Computed values

1. bixbyite Y2O3, N_O–Si_Y pair, charge state +4, C1 symmetry: HSE06 at r2SCAN's lattice interatomic distance d_Si–O from the defect Si, averaged over 3 adjacent O atoms 1.634 Å, interatomic distance d_N–O from the defect N, averaged over 2 adjacent O atoms 1.446 Å
2. alpha-Al2O3, Hf_Al–Si_Al pair, charge state 0, C3 symmetry: PBEsol at r2SCAN's lattice interatomic distance d_Si–O from the defect Si, averaged over 3 adjacent O atoms 1.735 Å
3. HfSiO4 (I41/amd, #141), Si_Hf–Y_Hf pair, charge state -2, C1 symmetry: r2SCAN meta-GGA interatomic distance d_Si–O from the defect Si, averaged over 3 adjacent O atoms 1.730 Å, net μ_spin 1 μB
4. monoclinic Ga2O3, C_O–Si_Ga pair, q = -1, O (4-fold) and Ga (4-fold) sites, Cs symmetry: PBEsol at r2SCAN's lattice interatomic distance d_Si–O from the defect Si, averaged over 3 adjacent O atoms 1.698 Å, carbon–silicon bond distance in the defect center 1.772 Å